Zr2As in I4/mmm (-2% uniaxial strain along [001]) was studied in r²SCAN (remark: without LO-TO splitting), where its highest optical phonon frequency at Γ equals 274 cm-1.

ordered Sc$_{0.5}$Al$_{0.5}$N in P4/mmm (at 8 GPa) was studied in HSE06, where its theoretical E$_{g}$ (direct) equals 1.739 eV.

Within optB88-vdW, Cs$_{2}$TaSI$_{5}$ in I4mm is found to have an atomic volume of 41 Å3/atom.

CaZn4O5 in C2/m was studied in DD-RSH-CAM, where its theoretical VBM–CBM gap equals 4.5 eV.